Computed values

Fd-3m LiGa(110) on Fddd Sc2Te3(001) by r2SCAN+rVV10 with HSE06 band edges (remark: this method failed a lab check: a barrier's change between two metals on one substrate) → electron injection barrier 0.170 eV, hole injection barrier 0.158 eV
GeF2(101) grown on rhombohedral Al2O3(01-12) by r2SCAN+rVV10 with HSE06 band edges → valence band offset of GeF2 with respect to Al2O3 0.349 eV, conduction band offset of GeF2 with respect to Al2O3 -2.71 eV